reconstructed OH-terminated amorphous InGaZnO4 surface with 5.2 HCl/nm² added, recoil ejection of H2O from the surface, H2O kicked as a whole along the outward surface normal, no covalent bonds to the surface, O 1.08 Å below the highest atom, 1.16 nm² cell, 0 K by r²SCAN molecular dynamics (remark: not checked against measurements; a learned potential made the glass) => outward translational energy of desorbed H2O (estimated, 1.184 eV recoil) 0.08 eV, outward translational energy of desorbed H2O (estimated, 1.973 eV recoil) 0.91 eV